First-principles data

AlAsSeSi in P3m1, no. 156, +2% uniaxial strain parallel to [11-20]
functional: r2SCAN+D3(BJ)
calculated direct band gap: 1.654 eV

Al6As5GaSb2 in R3m, no. 160
functional: SCAN+rVV10
remark: doubtful: it includes the strain energy of another functional's geometry
formation energy per atom: -0.4 eV per atom

YTiInAl intermetallic in P4mm, no. 99, at the lattice parameters of YScInAl
functional: r2SCAN
net spin moment: 0.3 μB per atom

NbVFe intermetallic in Imma, no. 74, (010) in-plane biaxial strain of -1.2%
functional: PBEsol
average DOS within approximately ±0.2 eV of the Fermi level: 1.232 states/eV per atom
E_strain: 4.953 meV/atom
mean in-plane stress (negative in compression): -5.105 GPa